Formula, Space group, Case, Method, Result
B3Ga4P7, "Cm, #8", under uniaxial strain of -1.5% in the [001] direction, DFT-PBE, length of lattice vector a 15.85 Å; cell parameter along the b axis 3.574 Å; c 8.696 Å; density ρ 3.843 g cm⁻³; average nearest-neighbour interatomic distance 2.103 Å; shortest Ga–neighbor distance in the first coordination shell 2.284 Å
Al2AsP, "R3m, #160", -2% equibiaxial strain in (0001), DFT-PBE, length of lattice vector a 3.893 Å; c 39.33 Å; density ρ 3.085 g cm⁻³; average nearest-neighbour interatomic distance 2.398 Å; shortest P–neighbor distance in the first coordination shell 2.382 Å; longest P bond length in the first coordination shell 2.385 Å
AlIn2N6Sc3, "C2/m, #12", -, DFT-PBEsol, length of lattice vector a 10.54 Å; cell parameter along the b axis 3.174 Å; c 8.890 Å; density ρ 5.871 g cm⁻³; average nearest-neighbour interatomic distance 2.180 Å; angle between the a and c axes of the conventional cell 115.2 degrees
Pt10In2CSe, Pmmm, -, DFT-PBE, length of lattice vector a 4.136 Å; cell parameter along the b axis 7.082 Å; c 7.722 Å; density ρ 16.68 g cm⁻³; average nearest-neighbour interatomic distance 2.516 Å
ScNbMo2Fe2, Imm2, -, DFT-PBEsol, length of lattice vector a 5.040 Å; cell parameter along the b axis 5.158 Å; c 6.870 Å; density ρ 8.210 g cm⁻³; average nearest-neighbour interatomic distance 2.611 Å; shortest Nb–neighbor distance in the first coordination shell 2.870 Å
MoSe8TaW2, "P3m1, #156", -2.4% equibiaxial strain in (0001), PBE+D3(BJ), length of lattice vector a 3.238 Å; c 25.66 Å; density ρ 9.099 g cm⁻³; average nearest-neighbour interatomic distance 2.535 Å; shortest Se–neighbor distance in the first coordination shell 2.520 Å; longest Se bond length in the first coordination shell 2.562 Å
Mo4SSe5Te2, "P3m1, #156", +0.8% equibiaxial strain in (0001), PBE+D3(BJ), length of lattice vector a 3.337 Å; c 25.63 Å; density ρ 7.160 g cm⁻³; average nearest-neighbour interatomic distance 2.545 Å; shortest Mo–neighbor distance in the first coordination shell 2.424 Å; longest Mo bond length in the first coordination shell 2.706 Å
BeDy3CrS7, P63, -, DFT-PBE, length of lattice vector a 9.561 Å; c 6.019 Å